With DFT-PBEsol, we obtain for AgCdLi2 (space group F-43m) (remark: without LO-TO splitting) a maximum zone-center phonon frequency (no LO-TO splitting) of 353 1/cm. With DFT-r2SCAN, we obtain for Al6P2As3Sb (space group Cm) a volume per atom of 23 A^3/atom. Calculations on ordered BeSe0.25S0.75 (space group P-43m) with DFT-PBEsol yield a density ρ of 2.955 g/cm³, a mean NN distance of 2.119 angstrom, a lattice constant a of 4.914 angstrom, a mean separation ⟨d⟩ between selenium and its 4 closest neighbors of 2.187 angstrom and a mean separation ⟨d⟩ between sulfur and its 4 closest neighbors of 2.109 angstrom. With DFT-PBEsol, we obtain for Ag substituting for Rh in AlRhCo2 (space group Pmmm) (12.5% Ag) a density of states within about 0.4 eV of the Fermi energy of 1.324 states/eV per atom, a spin polarization near EF of -36.75 %, a total magnetization of the cell of 19.74 μ_B and a largest atomic spin magnetic moment of 1.086 μ_B. With DFT-PBEsol, we obtain for a neutral K monovacancy in KNi2Se2 (space group I4/mmm) (25-atom supercell, elemental reference states) a formation enthalpy of 1.7 eV. Calculations on antifluorite disodium telluride(110) surface (15.5 Å thick) with revPBE+D3(BJ) (remark: doubtful: it includes the strain energy of another functional's geometry) yield a surface energy per unit area of 0.5 J/m^2. With DFT-PBEsol, we obtain for a neutral Se monovacancy (site 3 of 5) in ordered Hg0.8Zn0.2Se (space group Cm) (calculated in a cell of 30 atoms) an average outward relaxation of the first-neighbor shell around the defect of -0.198 angstrom and a largest displacement magnitude among host-lattice atoms of 1.927 angstrom. Calculations on Ga3AlN4 (space group Pm) with PET-OMAD-S (machine-learned potential) yield a Debye characteristic temperature from elastic data of 647.6 K. With MACE-MPA-0 (machine-learned potential), we obtain for Sn3SiO8 (space group P2) a S-wave velocity of the polycrystalline material of 3.847 km/s and a Debye characteristic temperature from elastic data of 573.0 K. Calculations on BiSb3Te6 (space group Cm) with PBE+D3(BJ) yield a volume per atom of 32 A^3/atom. Calculations on a film, in (110) orientation, of lead monoselenide (about 9 Å thick, with tin in place of the outermost lead) with HSE06@PBE yield a theoretical lowest direct bandgap of 1.412 eV. Calculations on a neutral S vacancy (site 1 of 2) in Pt3S2Se4 (space group P3m1) (36-atom cell) with SCAN yield a density of states within about 0.4 eV of the Fermi energy of 0.189 states/eV per atom.